First-principles data

Task: estimate the RPBE ΔSCF on r2SCAN+rVV10 geometries result for a surface Ru atom (bonded to 6 Al and 4 Ru, and to C and O of the adsorbate; 0.1 Å above the adsorbate-free surface's top heavy atom; one of 3 alike) beside intact adsorbed tricarbonyl(2,3-dimethylbutadiene)ruthenium on bare RuAl(110) surface (at a coverage of 1.00/nm²) (remark: its lab check passed, but had no case like this; at best metastable, as a reacted form is lower).
Answer: XPS chemical shift of Ru 3d5/2 from the substrate component 0.25 eV